| Compound | Symmetry | Functional | Remark | Result |
|---|---|---|---|---|
| Li2TaNbIr2Al2 | #115 | r²SCAN | - | highest NQR line (Ir) 8.83 MHz |
| TaNi2Se6 | C2/m | r2SCAN + SOC | - | orbital moments (spins along [3 0 −1], Ni) 0.025 μB; orbital moments (spins along [3 0 −1], Ta) -0.022 μB; orbital moments (spins along [0.27 0 1], Ni) 0.016 μB; orbital moments (spins along [0.27 0 1], Ta) -0.014 μB |
| Ti2CoNiRh2Al2 | P-4m2 | r2SCAN + SOC | - | magnetic anisotropy constant 0.041 MJ/m³; magnetic anisotropy energy 0.027 meV per magnetic atom |
| Lu/β-Ga2O3(-201) Schottky contact | - | r2SCAN with HSE06 band edges | this method failed its lab check | electron barrier -0.09 eV; hole barrier 4.28 eV |